lithium strontium tantalum nitride (Li3Sr2TaN4) (Pnnm) by r²SCAN -> 44 component of the elastic stiffness tensor in Voigt notation 44.8 GPa, 55 component of the elastic stiffness tensor in Voigt notation 65.4 GPa, 66 component of the elastic stiffness tensor in Voigt notation 55.3 GPa
ordered Zr0.5Ti0.5C (R-3m) by r²SCAN -> 11 component of the elastic stiffness tensor in Voigt notation 472 GPa, 12 component of the elastic stiffness tensor in Voigt notation 123 GPa, 13 component of the elastic stiffness tensor in Voigt notation 128 GPa, 33 component of the elastic stiffness tensor in Voigt notation 470 GPa, 44 component of the elastic stiffness tensor in Voigt notation 178 GPa, 14 component of the elastic stiffness tensor in Voigt notation 3.0 GPa
LaCoSn3 intermetallic (I4mm) by r²SCAN -> 11 component of the elastic stiffness tensor in Voigt notation 142 GPa, 12 component of the elastic stiffness tensor in Voigt notation 46.2 GPa, 13 component of the elastic stiffness tensor in Voigt notation 51.4 GPa, 33 component of the elastic stiffness tensor in Voigt notation 127 GPa, 44 component of the elastic stiffness tensor in Voigt notation 26.1 GPa, 66 component of the elastic stiffness tensor in Voigt notation 44.9 GPa
PdRhTiSe4 (Cm) by r²SCAN -> 44 component of the elastic stiffness tensor in Voigt notation 40.1 GPa, 55 component of the elastic stiffness tensor in Voigt notation 38.7 GPa, 66 component of the elastic stiffness tensor in Voigt notation 1.3 GPa, 15 component of the elastic stiffness tensor in Voigt notation -5.2 GPa, 25 component of the elastic stiffness tensor in Voigt notation 9.6 GPa, 35 component of the elastic stiffness tensor in Voigt notation 6.0 GPa
Y2Rh2Al intermetallic (Immm) by r²SCAN -> 11 component of the elastic stiffness tensor in Voigt notation 175 GPa, 12 component of the elastic stiffness tensor in Voigt notation 89.2 GPa, 13 component of the elastic stiffness tensor in Voigt notation 97.8 GPa, 22 component of the elastic stiffness tensor in Voigt notation 195 GPa, 23 component of the elastic stiffness tensor in Voigt notation 51.0 GPa, 33 component of the elastic stiffness tensor in Voigt notation 166 GPa
C11H15NO2 (P2_1) by r2SCAN+rVV10 -> 11 component of the elastic stiffness tensor in Voigt notation 17.5 GPa, 12 component of the elastic stiffness tensor in Voigt notation 9.4 GPa, 13 component of the elastic stiffness tensor in Voigt notation 10.9 GPa, 22 component of the elastic stiffness tensor in Voigt notation 37.9 GPa, 23 component of the elastic stiffness tensor in Voigt notation 5.8 GPa, 33 component of the elastic stiffness tensor in Voigt notation 23.8 GPa
WTmO4Br (P-1) by r²SCAN -> 44 component of the elastic stiffness tensor in Voigt notation 17.8 GPa, 55 component of the elastic stiffness tensor in Voigt notation 26.9 GPa, 66 component of the elastic stiffness tensor in Voigt notation 20.4 GPa, 14 component of the elastic stiffness tensor in Voigt notation 1.3 GPa, 15 component of the elastic stiffness tensor in Voigt notation 3.4 GPa, 16 component of the elastic stiffness tensor in Voigt notation 3.3 GPa
Ba8Rh3Pt (R-3m) by r2SCAN+rVV10 -> 11 component of the elastic stiffness tensor in Voigt notation 34.8 GPa, 12 component of the elastic stiffness tensor in Voigt notation 13.3 GPa, 13 component of the elastic stiffness tensor in Voigt notation 9.1 GPa, 33 component of the elastic stiffness tensor in Voigt notation 10.1 GPa, 44 component of the elastic stiffness tensor in Voigt notation 5.5 GPa, 14 component of the elastic stiffness tensor in Voigt notation 2.0 GPa
Cs3NpO4(OH)2·3H2O (C2/c) by r²SCAN -> 46 component of the elastic stiffness tensor in Voigt notation 1.8 GPa
Ni6SnSe2 (I4mm) by r²SCAN -> 11 component of the elastic stiffness tensor in Voigt notation 193 GPa, 12 component of the elastic stiffness tensor in Voigt notation 91.0 GPa, 13 component of the elastic stiffness tensor in Voigt notation 98.6 GPa, 33 component of the elastic stiffness tensor in Voigt notation 205 GPa, 44 component of the elastic stiffness tensor in Voigt notation 57.5 GPa, 66 component of the elastic stiffness tensor in Voigt notation 59.6 GPa
PdPtZn (Cmmm) by r²SCAN -> 44 component of the elastic stiffness tensor in Voigt notation 89.4 GPa, 55 component of the elastic stiffness tensor in Voigt notation 83.5 GPa, 66 component of the elastic stiffness tensor in Voigt notation 91.2 GPa
cobalt indium germanide (Co4InGe6) (I-42m) by r²SCAN -> 11 component of the elastic stiffness tensor in Voigt notation 243 GPa, 12 component of the elastic stiffness tensor in Voigt notation 84.5 GPa, 13 component of the elastic stiffness tensor in Voigt notation 84.0 GPa, 33 component of the elastic stiffness tensor in Voigt notation 264 GPa, 44 component of the elastic stiffness tensor in Voigt notation 78.5 GPa, 66 component of the elastic stiffness tensor in Voigt notation 38.0 GPa
Mg2GaSbO6 (R3) by r²SCAN -> 11 component of the elastic stiffness tensor in Voigt notation 330 GPa, 12 component of the elastic stiffness tensor in Voigt notation 129 GPa, 13 component of the elastic stiffness tensor in Voigt notation 107 GPa, 33 component of the elastic stiffness tensor in Voigt notation 312 GPa, 44 component of the elastic stiffness tensor in Voigt notation 91.6 GPa, 14 component of the elastic stiffness tensor in Voigt notation 14.2 GPa
Nb4Au intermetallic (Fmmm) by r²SCAN -> 44 component of the elastic stiffness tensor in Voigt notation 41.4 GPa, 55 component of the elastic stiffness tensor in Voigt notation 60.7 GPa, 66 component of the elastic stiffness tensor in Voigt notation 28.4 GPa
ScGaAl2S6 (C2/c) by r²SCAN -> 46 component of the elastic stiffness tensor in Voigt notation 8.9 GPa
Ba2CO3F2 (Pbcn) by r²SCAN -> 44 component of the elastic stiffness tensor in Voigt notation 27.4 GPa, 55 component of the elastic stiffness tensor in Voigt notation 18.7 GPa, 66 component of the elastic stiffness tensor in Voigt notation 26.6 GPa
potassium dysprosium copper sulfide (K2Dy4Cu4S9) (C2/m) by r²SCAN -> 11 component of the elastic stiffness tensor in Voigt notation 99.6 GPa, 12 component of the elastic stiffness tensor in Voigt notation 42.0 GPa, 13 component of the elastic stiffness tensor in Voigt notation 36.6 GPa, 22 component of the elastic stiffness tensor in Voigt notation 133 GPa, 23 component of the elastic stiffness tensor in Voigt notation 23.8 GPa, 33 component of the elastic stiffness tensor in Voigt notation 115 GPa
Sr2Zn4InAl3 intermetallic (P-4m2) by r²SCAN -> 11 component of the elastic stiffness tensor in Voigt notation 112 GPa, 12 component of the elastic stiffness tensor in Voigt notation 15.1 GPa, 13 component of the elastic stiffness tensor in Voigt notation 39.7 GPa, 33 component of the elastic stiffness tensor in Voigt notation 101 GPa, 44 component of the elastic stiffness tensor in Voigt notation 33.2 GPa, 66 component of the elastic stiffness tensor in Voigt notation 32.2 GPa
Ba9La2S12 (C2/m) by r2SCAN+rVV10 -> 11 component of the elastic stiffness tensor in Voigt notation 75.2 GPa, 12 component of the elastic stiffness tensor in Voigt notation 27.3 GPa, 13 component of the elastic stiffness tensor in Voigt notation 33.5 GPa, 22 component of the elastic stiffness tensor in Voigt notation 75.2 GPa, 23 component of the elastic stiffness tensor in Voigt notation 33.5 GPa, 33 component of the elastic stiffness tensor in Voigt notation 72.2 GPa
scandium vanadium telluride (Sc6VTe2) (P-62m) by r²SCAN -> 11 component of the elastic stiffness tensor in Voigt notation 115 GPa, 12 component of the elastic stiffness tensor in Voigt notation 49.2 GPa, 13 component of the elastic stiffness tensor in Voigt notation 40.4 GPa, 33 component of the elastic stiffness tensor in Voigt notation 90.7 GPa, 44 component of the elastic stiffness tensor in Voigt notation 53.7 GPa
CaInSnBi intermetallic (Pmmm) by r2SCAN+rVV10 -> 11 component of the elastic stiffness tensor in Voigt notation 53.0 GPa, 12 component of the elastic stiffness tensor in Voigt notation 40.2 GPa, 13 component of the elastic stiffness tensor in Voigt notation 41.4 GPa, 22 component of the elastic stiffness tensor in Voigt notation 65.2 GPa, 23 component of the elastic stiffness tensor in Voigt notation 40.4 GPa, 33 component of the elastic stiffness tensor in Voigt notation 54.7 GPa
Rb2KFeF6 (Fm-3m) by r2SCAN+U -> 11 component of the elastic stiffness tensor in Voigt notation 92.1 GPa, 12 component of the elastic stiffness tensor in Voigt notation 16.8 GPa, 44 component of the elastic stiffness tensor in Voigt notation 10.1 GPa
Li8TaO6 (P-1) by r²SCAN -> 11 component of the elastic stiffness tensor in Voigt notation 195 GPa, 12 component of the elastic stiffness tensor in Voigt notation 68.7 GPa, 13 component of the elastic stiffness tensor in Voigt notation 55.1 GPa, 22 component of the elastic stiffness tensor in Voigt notation 183 GPa, 23 component of the elastic stiffness tensor in Voigt notation 68.9 GPa, 33 component of the elastic stiffness tensor in Voigt notation 197 GPa
LaMg11Pd intermetallic (C2/m) by r²SCAN -> 46 component of the elastic stiffness tensor in Voigt notation 0.2 GPa